Calculations on Pb(111) on berlinite-structured AlPO4(10−12) with r2SCAN+rVV10 (remark: this method failed a lab check: a work of adhesion's change between two substrates) yield a separation work of 0.24 J/m2, a work of adhesion (lesser of the work of separation and twice the metal surface energy) of 0.24 J/m2 and a contact angle (CA) of 118 °.
Calculations on Mg(0001) on rock salt-structured HfC(110) with r2SCAN+rVV10 yield a separation work of 2.83 J/m2, a work of adhesion (lesser of the work of separation and twice the metal surface energy) of 1.33 J/m2 and a contact angle (CA) of 0 °.
Calculations on a hexagonal MoS2(0001)/hexagonal AlN(0001)A junction with r2SCAN+rVV10 yield an ideal work of separation (W_sep) of 0.72 J/m2, a shortest nearest-neighbor distance across the interface of 1.60 Å and an interfacial dipole of 0.38 eV.
Calculations on a cubic Sc2O3(100)/orthorhombic Sr3GeO(010) junction with r2SCAN+rVV10 yield an ideal work of separation (W_sep) of 1.56 J/m2 and an interfacial dipole of 1.39 eV.
Calculations on a tetragonal AgAlSe2(101)/chalcopyrite MgGeP2(101) junction, coincidence cell 2 with r2SCAN+rVV10 yield an ideal work of adhesion of 0.87 J/m2 and an interfacial dipole of 0.53 eV.
With r2SCAN+rVV10, we obtain for a Cu3Au-type NbIr3(111)/trigonal SiO2(10-10) junction (remark: this method failed a lab check: work of separation) an ideal work of separation (W_sep) of 2.42 J/m2.
Calculations on P-43m Cu3TaS4(110) on Pnma Sb2Se3(101) with r2SCAN+rVV10 yield an ideal work of separation (W_sep) of 0.37 J/m2.
Calculations on an orthorhombic InGaN2(010) [wurtzite (10-10)]/trigonal GeO2(10-10) junction with r2SCAN+rVV10 yield an ideal work of separation (W_sep) of 1.89 J/m2 and an interfacial dipole of -0.88 eV.
Calculations on a cubic C(110)/chalcopyrite AgAlTe2(110) junction with r2SCAN+rVV10 yield an ideal work of separation (W_sep) of 1.38 J/m2 and an interfacial dipole of 0.56 eV.
Calculations on an orthorhombic V2B3(111)/hexagonal AuSn(0001) junction with r2SCAN+rVV10 yield an ideal work of separation (W_sep) of 2.13 J/m2.
Calculations on a hexagonal BeO(0001)A/orthorhombic perovskite YScO3(110) junction with r2SCAN+rVV10 yield an ideal work of separation (W_sep) of 2.01 J/m2, a shortest nearest-neighbor distance across the interface of 1.61 Å and an interfacial dipole of 1.11 eV.
With r2SCAN+rVV10, we obtain for Pm-3m YPd3(110) on P3221 SiO2(01-11) (remark: this method failed a lab check: work of separation) an ideal work of separation (W_sep) of 1.51 J/m2.